## BiAlO3 (R3m)
LDA results
remark: doubtful: it includes the strain energy of another functional's geometry
energy relative to the R3c phase: 9.21 meV atom⁻¹

## orthorhombic perovskite ZnGeO3
r2SCAN results
energy relative to the R3c phase: 18.79 meV atom⁻¹

## paraelectric LiNbO3 (R-3c)
r2SCAN results
remark: doubtful: it includes the strain energy of another functional's geometry
energy relative to the R3c phase: 33.63 meV atom⁻¹

## LiTaO3 (P4/mbm)
SCAN results
remark: doubtful: it includes the strain energy of another functional's geometry
energy relative to the R3c phase: 111.5 meV atom⁻¹

## NaNbO3 (Pm-3m)
r2SCAN results
remark: doubtful: it includes the strain energy of another functional's geometry
energy relative to the R3c phase: 35.68 meV atom⁻¹